- amorphous InGaZnO4 of low density (4.75 g/cm³), Ga atom (bonded to 4 O; 2.45 Å from the defect) at interstitial H (charge +1; as a hydroxyl; nearest metals Ga at 2.4 Å, In at 2.7 Å, Ga at 3.3 Å, Zn at 3.5 Å and Ga at 3.7 Å): r2SCAN meta-GGA (remark: such values missed their lab check; a learned potential made the glass) quadrupole coupling C_Q of ⁷¹Ga 10.5 MHz, field-gradient asymmetry η 0.81